Simulation summary

## bcc Mo Σ3 (111)[1-10] symmetric tilt grain boundary containing Br solute, one solute atom per 0.69 nm²
DFT-PBEsol results
remark: only its sign in r2SCAN was checked against measurements
free-surface minus interface segregation energy per solute atom (Rice-Wang, negative = embrittling), with the most stable site on either fracture surface: -4.70 eV

## Zr at the Σ9 (111)/(-1-15)[1-10] asymmetric tilt grain boundary in fcc Cu, one solute atom per 1.00 nm²
DFT-PBEsol results
remark: only its sign in r2SCAN was checked against measurements
Rice-Wang change in work of separation per solute atom, solute left in its as-cleaved position (negative if embrittling): 0.53 eV